| crystal | symmetry | method | electric field gradient Vzz at Al [×10²¹ V/m²] | Al quadrupolar asymmetry parameter ηQ | Al quadrupolar coupling constant CQ (absolute value) [MHz] | highest NQR transition frequency for Al [MHz] |
|---|---|---|---|---|---|---|
| Cu4Zn5Al | C2/m | r²SCAN | 3.76 | 0.16 | 13.3 | 3.98 |